Simulation summary

LC-ωPBE run on KNaCaSn (space group F-43m, cubic) finished: calculated minimum vertical band gap = 5.523 eV
HSE06 run on Rh₂ZnIn (space group P4/mmm, tetragonal), +1% (110) biaxial strain (remark: without LO-TO splitting) finished: highest phonon wavenumber at q = 0 (without LO–TO splitting) = 207 cm⁻¹
WC run on In₂NAs (space group P3m1, trigonal), +3% (10-10) biaxial strain (remark: doubtful) finished: mean Fermi velocity ⟨vF⟩ = 3.576 10⁵ m/s
SCAN run on Cu₂Ga₂Se₃Te (space group C2, monoclinic) finished: calculated minimum vertical band gap = 0.423 eV